Calculated properties

the reaction Ir(MeCp)(cod)* → Ir(cyclo[C(CH2)CHCHCHCH])(cod)* + H* on Ir(111) precovered with 1.2 (MeCp) per nm² (1.61 nm² cell, cod: 1,5-cyclooctadiene) was studied in harmonic transition-state theory on RPBE//rev-vdW-DF2 (remark: any barrier to entering the layer is left out; may be too fast, as any rise to the separated fragments isn't counted), where its log10 of the reaction probability per collision from the gas (300 °C, if the layer doesn't block it) equals -18.7.

MoO₂Cl₂* dissociation to MoO₂Cl* + Cl* on Cl/Mo(110) with an initial coverage of 5.3 Cl atoms/nm² (in-plane cell area 1.12 nm²) was studied in harmonic transition-state theory on optB88-vdW//rev-vdW-DF2 (remark: the same calculation in rev-vdW-DF2 missed its lab check on clean surfaces' barriers; the layer rearranges into a higher form than its reference, and a lower one may exist; may be too fast, as any rise to the separated fragments isn't counted), where its log10 of the reaction probability per collision from the gas (300 °C, if the layer doesn't block it) equals 0.0.

Within harmonic transition-state theory on rev-vdW-DF2, the reaction HCOOH* → HCO* + OH* on Ru(0001) precovered with 1.3 PhEt per nm² (1.59 nm² cell, PhEt: ethylbenzene) (remark: this method missed its lab check on clean surfaces' barriers; any barrier to entering the layer is left out) is found to have a log10 of the reaction probability per collision from the gas (300 °C, if the layer doesn't block it) of -0.1.

the reaction Si2H6* → SiH3SiH2* + H* on Rh(111) precovered with 6.0 Cl per nm² (1.01 nm² cell) was studied in harmonic transition-state theory on RPBE//rev-vdW-DF2 (remark: the saddle has no imaginary mode on a rigid slab; the saddle is mainly another motion than the bond's breaking), where its log10 of the reaction probability per collision from the gas (300 °C, if the layer doesn't block it) equals -7.0.

Within harmonic transition-state theory on optB88-vdW//rev-vdW-DF2, the decomposition of RuO₄* to RuO₃* + O* over aluminum-terminated RuAl(100) with preadsorbed ruthenium (22.3 atoms/nm²) (in-plane cell area 1.07 nm²) (remark: the same calculation in rev-vdW-DF2 missed its lab check on clean surfaces' barriers; the surface itself rearranges; the layer rearranges into a lower form than its reference; the layer is metastable; may be too fast, as any rise to the separated fragments isn't counted) is found to have a log10 of the reaction probability per collision from the gas (300 °C) of 0.0.

Within harmonic transition-state theory on rev-vdW-DF2, the elementary step Si₃H₈* → SiH₃SiHSiH₃* + H* on the Si termination of tetragonal MoSi₂(112) at 12.1 nm⁻² O precoverage (in-plane cell area 1.24 nm²) (remark: this method missed its lab check on clean surfaces' barriers; the layer has a lower arrangement that the search missed; the surface itself rearranges; may include a further rebuilding of the surface) is found to have a log10 of the reaction probability per collision from the gas (300 °C, if the layer doesn't block it) of -8.9.

Within harmonic transition-state theory on RPBE//rev-vdW-DF2, the dissociation of adsorbed SiF₂I₂ into adsorbed SiF₂I and adsorbed I on the Si-terminated (021) surface of C49-TiSi₂ (indexed with a < c < b) is found to have a log10 of the reaction probability per collision from the gas (300 °C) of -10.2.

Within harmonic transition-state theory on r2SCAN+rVV10//rev-vdW-DF2, the dissociation of C₂H₂* into CHC* and H* on the Al-terminated θ-CuAl₂(001) surface precovered with 13.7 O atoms/nm² (in-plane cell area 1.46 nm²) (remark: the same calculation in rev-vdW-DF2 missed its lab check on clean surfaces' barriers; the layer has a lower arrangement that the search missed; the surface itself rearranges; counts from the reactant's rearranged layer; may include a further rebuilding of the surface) is found to have a log10 of the reaction probability per collision from the gas (300 °C, if the layer doesn't block it) of -5.5.

Within harmonic transition-state theory on RPBE//rev-vdW-DF2, the reaction SiI3CH3* → SiI2CH3* + I* on Si-terminated TaSi2(10-12) is found to have a log10 of the reaction probability per collision from the gas (300 °C) of -11.9.